1. a shorted capacitor of polar (Pca21) Hf0.5Zr0.5O2 (111) between Ir(111) electrodes, 6 cation planes thick, ordered alloy, fcc Ir strained to fit the film, abrupt single-domain model, polarization counted from cubic fluorite, with 1/2 F added for each outermost cation at its top interface: PBEsol with a finer k-mesh on r²SCAN+rVV10 geometries (remark: not checked against measurements) energy asymmetry between the polar states, E(Pup) − E(P_down) -0.44 J/m^2